DFT results

tetragonal CaYPt2 (space group P4/mmm) by optB88-vdW -> electronic density of states near the Fermi level (within about 0.4 eV) 0.427 states/eV per atom
Hf4MnRh3 (space group P4/mmm) by MACE-MPA-0 (machine-learned potential) -> elastic tensor component C44 59.62 GPa, VRH Poisson's ratio 0.354, v_L (polycrystal) 4.185 km s⁻¹, isotropic aggregate V_S 1.988 km s⁻¹, Debye characteristic temperature from elastic data 258.8 K
trigonal GeGaSbSe (space group P3m1), 2D form, 1L by HSE06+D3 -> average distance from each atom to its closest neighbor 2.493 Å, thickness excluding van der Waals radii 4.774 Å, lattice constant a 3.933 Å
trigonal InCdTiCl6 (11-20) (space group P312), 6.6 Å thick by HSE06 -> total magnetic moment per atom 0.11 μB/atom